Computed values

r²SCANh predicts that Sm3CuSiS7 (space group No. 173) has an energy of formation of -1.9 eV per atom.
r²SCAN+rVV10 predicts that La(OH)3·H2O (space group No. 6) has a net moment of 0.0 μB per atom.
HSE06 predicts that Ba2HfSnO6 (space group No. 123) has a net moment of 0.0 μB per atom.
r²SCAN+rVV10 gives NaNi2TeO6 (space group No. 1) an energy of formation of -1.3 eV per atom.